First-principles data

When Cl at a vacancy trap on the Al sublattice of tetragonal CuAl₂ (I4/mcm, No. 140) is calculated with r2SCAN meta-GGA (remark: not checked against measurements), the log₁₀ c_v for 50% Cl trapping at 100 °C (c_v in vacancies per host atom) is -21.8, the log₁₀ c_v for 50% Cl trapping at 400 °C (c_v in vacancies per host atom) is -12.5 and the log₁₀ c_v for 50% Cl trapping at 800 °C (c_v in vacancies per host atom) is -8.2.

When Cl trapped at a vacancy of Si in RuSi (Pm-3m) is calculated with PBEsol on rescaled r²SCAN geometries (remark: not checked against measurements; the small cell strains the interstitial, raising its energy), the log₁₀ c_v for 50% Cl trapping at 100 °C (c_v in vacancies per host atom) is -73.9, the log₁₀ c_v for 50% Cl trapping at 400 °C (c_v in vacancies per host atom) is -41.1 and the log₁₀ c_v for 50% Cl trapping at 800 °C (c_v in vacancies per host atom) is -25.9.

When Cl at a vacancy trap on the Al sublattice of cubic RhAl (Pm3̄m, No. 221) is calculated with PBEsol on rescaled r²SCAN geometries (remark: not checked against measurements; the small cell strains the interstitial, raising its energy), the log₁₀ c_v for 50% Cl trapping at 100 °C (c_v in vacancies per host atom) is -61.5, the log₁₀ c_v for 50% Cl trapping at 400 °C (c_v in vacancies per host atom) is -34.2 and the log₁₀ c_v for 50% Cl trapping at 800 °C (c_v in vacancies per host atom) is -21.5.

We ran RPBE on rescaled r²SCAN geometries on Cl at a vacancy trap on the Al sublattice of cubic NiAl (Pm3̄m, No. 221) (remark: not checked against measurements; the small cell strains the interstitial, raising its energy; the lone vacancy reconstructs, with one Ni atom moved from its own site to a site of Al) and found that its log₁₀ c_v for 50% Cl trapping at 100 °C (c_v in vacancies per host atom) is -49.0, its log₁₀ c_v for 50% Cl trapping at 400 °C (c_v in vacancies per host atom) is -27.3 and its log₁₀ c_v for 50% Cl trapping at 800 °C (c_v in vacancies per host atom) is -17.2.

When Cl trapped at a vacancy of Ti in TiAl3 (I4/mmm) is calculated with r2SCAN meta-GGA (remark: not checked against measurements), the log₁₀ c_v for 50% Cl trapping at 100 °C (c_v in vacancies per host atom) is -45.7, the log₁₀ c_v for 50% Cl trapping at 400 °C (c_v in vacancies per host atom) is -25.8 and the log₁₀ c_v for 50% Cl trapping at 800 °C (c_v in vacancies per host atom) is -16.6.

When Cl at a vacancy trap on the Al sublattice of cubic Ni₃Al (Pm3̄m, No. 221) is calculated with r²SCAN+rVV10 on rescaled r²SCAN geometries (remark: not checked against measurements; run without spin, though r2SCAN would give the crystal moments; the small cell strains the interstitial, raising its energy), the log₁₀ c_v for 50% Cl trapping at 100 °C (c_v in vacancies per host atom) is -54.8, the log₁₀ c_v for 50% Cl trapping at 400 °C (c_v in vacancies per host atom) is -31.0 and the log₁₀ c_v for 50% Cl trapping at 800 °C (c_v in vacancies per host atom) is -20.0.